Computed values

## α-MoB2 in P6/mmm
PBEsol results
magnetic moment: 0.0 μB per atom

## LiBH₄ in No. 198
a learned potential, harmonic, on a structure that the potential relaxed and DFT didn't results
lowest optical phonon at Γ (negative if imaginary) by a learned potential: 18 cm⁻¹
highest phonon at Γ without the LO shift by a learned potential: 2502 cm⁻¹
lowest phonon among the waves that double the cell (negative if imaginary) by a learned potential: 67 cm⁻¹
most imaginary phonon (negative, or 0 if there is none) by a learned potential: 0 cm⁻¹
top of the phonon spectrum by a learned potential: 2504 cm⁻¹
mean phonon frequency by a learned potential: 1010 cm⁻¹